First-principles data

According to PBEsol ΔSCF on r²SCAN+rVV10 geometries, an Al atom (in C3H11AlN; bonded to 2 H and N, and to 3 Mo of the surface) of reacted AlH3(NMe3) (split into C3H11AlN (on Mo) and H (on Mo)) on clean Mo(110) (surface coverage 0.89 nm⁻²) (remark: not checked against measurements; other products may be lower) has a core-level Al 2p3/2 binding-energy shift (relative to Al bonded to 3 H and N in gaseous AlH3(NMe3), after adding the adsorbate-free surface's work function) of -0.75 eV.

According to RPBE on r²SCAN+rVV10 geometries, a (001)-oriented ferroelectric PbZr$_{0.5}$Ti$_{0.5}$O$_3$ film (P4mm) sandwiched between short-circuited TiC(001) electrodes (17 cation planes thick, ending in (Zr,Ti)O2, ordered alloy, rock-salt TiC strained to fit the film, abrupt single-domain model) (remark: the same calculation in r2SCAN+rVV10 missed its lab check; the electrode is strained by up to 7.7%; carriers spilled into the film in r2SCAN+rVV10, so barriers and fields reflect a pinned band edge, not the interface; includes any change in the interface's bonding) has an electron barrier change ΔΦ$_n$ upon polarization switching (away from the electrode minus toward it) of 1.14 eV.

At the PBEsol on HSE06 geometries level, an osmium-on-titanium substitution in rutile titanium dioxide (charge +1, spin 3/2, about D2h symmetry, nucleus: Ti with 6 O at 1.89 to 2.01 Å, 3.02 Å from the atom with the most spin, mean of 2 alike) (remark: hardly checked against measurements for such a metal) shows a ⁴⁷Ti Fermi contact term a$_{iso}$ of -3.91 MHz and a ⁴⁷Ti anisotropic hyperfine coupling b (A∥ = a + 2b) of -0.40 MHz.

At the HSE06 level, a pair made of a calcium-on-gallium substitution and a fluorine-on-nitrogen substitution in wurtzite gallium nitride (charge 0, spin 1/2, about C1 symmetry, nucleus: N with 4 Ga at 1.95 to 1.96 Å, 1.96 Å from the atom with the most spin) (remark: this charge is never the stable one) shows a p-orbital spin population in the atom's PAW sphere of 0.027 electrons.

At the r2SCAN level, oxygen vacancy near the a-HfO$_2$/a-In$_2$O$_3$ interface (layer: amorphous HfO$_2$, distance from interface 1: 5.4 Å, bonded atoms: 2 Hf) (remark: one site in one model; one charge is only metastable; the same calculation in HSE06 missed its lab check) shows a +1/0 trap level above the valence band edge of amorphous In$_2$O$_3$ of 2.28 eV.

According to rev-vdW-DF2, adsorbed CH$_2$OH on Rh(211) (cyclopentadienyl precoverage 1.7 nm⁻²) (1.78 nm² surface supercell) (remark: this method missed its lab check on clean surfaces; the search may have missed a lower arrangement of the layer; the clean surface's cell may differ in width) has a shift in adsorption energy vs. the clean surface (positive if weaker) of 0.10 eV.

At the r2SCAN level, Mg-substituted InAlP$_2$ (P-4m2, 12.5% of the In sublattice, dopant concentration 1.4×10²¹ cm⁻³) (ordered-alloy model without spin-orbit coupling, periodic arrangement of neutral dopant atoms, undoped bulk r2SCAN cell dimensions) (remark: not checked against measurements) shows a doped-to-undoped band velocity ratio at the Fermi surface, corrected for supercell band folding of 0.91, a spectral weight retained by the unfolded band at E$_F$ of 89 %, a contribution of magnesium orbitals to the band on the Fermi surface (FS) of 1.2 % and a fraction of the band on the replaced host atom prior to doping, at the Fermi surface of 2.2 %.

According to a collision-limit estimate on CCSD(T)//PBE0-D3(BJ), the gas-phase reaction RuCl2 → RuCl + Cl (remark: not checked against measurements; spin-orbit coupling is treated only roughly; the program warned about an electronic state) has a log10 of an upper bound on the high-pressure rate constant in s⁻¹ at 200 °C of -27.6, a log10 of an upper bound on the high-pressure rate constant in s⁻¹ at 300 °C of -19.9 and a log10 of an upper bound on the high-pressure rate constant in s⁻¹ at 400 °C of -14.5.

At the RPBE//r²SCAN+rVV10 level, the ligand transfer F* + TiCl4 → Cl* + TiFCl3, which hands Cl to a top Al atom (originally bonded to 2 O and 2 F) on F-terminated α-Al$_2$O$_3$(0001) (10.2 F/nm²) (surface unit cell of 1.37 nm²) (remark: r2SCAN+rVV10 missed its lab check on barriers; a higher saddle may lie on the way; a lower path may exist; a more strongly bound state lies off this path; the starting site has a lower form) shows an overall barrier including desorption (largest rise from any state to a later one) of 0.33 eV.

According to ωB97M-V/C-PCM//B3LYP-D4, OH⁻-mediated Hf–O bond cleavage in the HfF$_3$-OSi(OH)$_3$ cluster model of hafnium silicate in aqueous solution (extra explicit H2O: 3, etchant: 1 mol/L, reaction type: hydrolysis) (remark: this method missed its lab check; the change with temperature is unreliable; the metal has fewer neighbors than in many solids, so may react far more easily than its film; the metal may hold too few waters; ωB97M-V's barriers on metals are below measured ones; forms with a further bridge, which can be much lower, were left out) has a base-10 logarithm of the per-bond Eyring rate in s⁻¹ at 80 °C and an etchant concentration of 1 mol L⁻¹ of 2.6.

According to r²SCAN+rVV10, the reaction O-H* + O-Zr(NEtMe)3* → (O)2Zr(NEtMe)2* + HNEtMe (later ligand exchange; following O-H* + Zr(NEtMe)4 → O-Zr(NEtMe)3* + HNEtMe; the grafted Zr is bonded to one O and one OH of the surface) on hydroxylated hexagonal La2O3(0001), with 10.0 OH per nm² (1.20 nm² cell) has a bond distance of the new Zr-O bond in the product state of 1.95 Å.

According to r2SCAN, a gold-on-aluminum substitution in Ti$_2$AlC in P6$_3$/mmc (remark: not checked against measurements) has an Au impurity formation energy, referenced to bulk Au and bulk Al of 0.35 eV.

According to r²SCAN+rVV10//rev-vdW-DF2, the reaction Ta(CH3)3Cl* → Ta(CH3)2Cl* + CH3* on Al-terminated Al3Ta(110) precovered with 2.9 C2H5 per nm² (1.4 nm² cell) (remark: the same calculation in rev-vdW-DF2 missed its lab check on clean surfaces' barriers; the saddle has no imaginary mode on a rigid slab) has an energy barrier for the surface reaction from the adsorbed initial state of 1.04 eV and a reverse reaction barrier with respect to separately adsorbed products of 0.99 eV.

According to ωB97X-D3(BJ), the gas-phase ligand exchange Mo(CH2CHCH2)4 + AlH3 → MoH(CH2CHCH2)3 + AlH2(CH2CHCH2) has a ΔS$_{rxn}$ at 298 K and 1 bar of 79.7 J/(mol K) and a zero-point energy correction to the reaction enthalpy of -6.8 kJ mol⁻¹.

According to HSE06, a pair made of a phosphorus-on-silicon substitution and an yttrium-on-zirconium substitution in zircon-type ZrSiO$_4$ (charge +1, spin 1/2, about Cs symmetry, nucleus: P with 4 O at 1.53 to 1.54 Å, part of the defect, 5.29 Å from the atom with the most spin) (remark: the isotropic part lacks core polarization) has an eigenvalue of A(³¹P) closest to zero of -0.23 MHz, a median-magnitude eigenvalue of A(³¹P) of -0.24 MHz and a largest-magnitude eigenvalue of A(³¹P) of 0.25 MHz.

According to transition-state theory on RPBE//r²SCAN+rVV10, the ligand transfer F* + SnCl4 → Cl* + SnFCl3, which hands Cl to a top In atom (originally bonded to 3 O and 3 F) on In$_2$O$_3$(111) (bixbyite, Ia-3, fluorinated surface, 3.4 F/nm²) (surface unit cell of 1.78 nm²) (remark: r2SCAN+rVV10 missed its lab check on barriers; a higher saddle may lie on the way; the barrier may be largely the molecule's release from another site) has a common logarithm of the reaction frequency per free site in s⁻¹ at 250 °C, gas supplied at 1 Torr of -12.2 and a common logarithm of the reaction frequency per free site in s⁻¹ at 350 °C, gas supplied at 1 Torr of -10.2.

According to transition-state theory with Eckart tunneling on PW6B95-D3(BJ)//ωB97X-D3(BJ), the gas-phase silylation Pt(CH3)2(cod) + SiHCl3 → Pt(SiCl3)(CH3)(cod) + CH4 (cod: 1,5-cyclooctadiene) (remark: not checked against measurements) has a log10 rate constant (cm3 molecule-1 s-1, 100 °C, high-P limit) of -24.4, a log10 rate constant (cm3 molecule-1 s-1, 200 °C, high-P limit) of -22.6, a log10 rate constant (cm3 molecule-1 s-1, 300 °C, high-P limit) of -21.5 and a log10 rate constant (cm3 molecule-1 s-1, 400 °C, high-P limit) of -20.7.

At the HSE06 on r²SCAN geometries level, the 18 In atoms in amorphous indium-zinc oxide (1:3 In:Zn) (undefected host, quenched structure no. 7) (remark: such values missed their lab check, which had only other elements; a learned potential made the glass) shows a mean absolute C_Q(¹¹⁵In) (all sites) of 193 MHz, a magnitude of the ¹¹⁵In quadrupole coupling constant C_Q averaged over the 10 atoms with 5 O nearest neighbors of 196 MHz and a magnitude of the ¹¹⁵In quadrupole coupling constant C_Q averaged over the 7 atoms with 6 O nearest neighbors of 189 MHz.

According to HSE06 on r²SCAN geometries, an O atom (bonded to 1 In and 3 Zn; 2.72 Å from the defect) at an O vacancy holding two H (charge 0; as two H on metals; the missing O was bonded to 1 In and 3 Zn; nearest metals Zn at 1.9 Å, Zn at 2.0 Å, In at 2.1 Å, Zn at 2.7 Å and Zn at 2.9 Å) in amorphous indium-zinc oxide (1:2 In:Zn) (remark: such values missed their lab check; a learned potential made the glass) has a NQCC C_Q for ¹⁷O of -3.35 MHz.

According to DD-RSH-CAM, a platinum-on-boron substitution in cubic boron arsenide in F-43m has a zero-phonon transition energy for electron capture by the q = +1 defect of 1.19 eV, a reorganisation energy λ for electron capture by a centre of charge +1 of 0.12 eV, an average vibrational quantum for electron capture by a centre of charge +1 of 50 meV, a Huang–Rhys factor S (lower bound, electron capture, q = +1) of 2.3, a classical activation energy for non-radiative electron capture by a centre of charge +1 of 2.44 eV and a free-to-bound emission peak (radiative electron capture, initial q = +1) of 1.07 eV.

According to PBEsol on r²SCAN geometries, one impact of a neutral 25 eV Ar atom on fluorinated monoclinic HfO$_2$ (-111) with 18.3 fluorine atoms per square nanometre, after 4.6 replacements per square nanometre of an O atom by 2 fluorine atoms (impacting along the normal, in-plane distances 0.85 Å from F (2.1 Å below the top) and 1.61 Å from Hf (2.9 Å below the top), at 0 K, when the force on the projectile peaks) (remark: not checked against measurements; one trajectory, not a mean) has a potential energy referenced to the undisturbed surface and a distant projectile of 6.79 eV.

At the LAK on r²SCAN geometries level, an O atom (bonded to 3 Ga; 3.52 Å from the defect) at interstitial H (charge -1; as a hydroxyl; nearest metals Zn at 2.6 Å, Ga at 2.6 Å, Zn at 2.7 Å, Zn at 2.8 Å and Ga at 2.9 Å) in amorphous gallium-zinc oxide (1:1 Ga:Zn) (remark: such values missed their lab check; a learned potential made the glass; metals trap two of the electrons) shows a NQCC C_Q for ¹⁷O of 4.54 MHz.

According to rev-vdW-DF2, a layer of N atoms adsorbed on the Ru(10-10) surface (N at a coverage of 4.3 × 10¹⁸ atoms m⁻²) (remark: this method missed its lab check on pure metals) has a mean E$_{ads}$ per N from NH$_3$(g) with release of 3/2 H$_2$(g), negative for exothermic adsorption of 0.13 eV.

At the r²SCAN+rVV10 level, BaTiO$_3$ in the perovskite structure with 4 Na and 4 Ta substituting for Ba and Ti, respectively, per 8 f.u. (single SQS, relaxed to zero stress) (remark: not checked against measurements) shows an excess energy over a mechanical mixture of 0.5 perovskite BaTiO$_3$ and 0.5 perovskite NaTaO$_3$ of 168.8 meV per formula unit.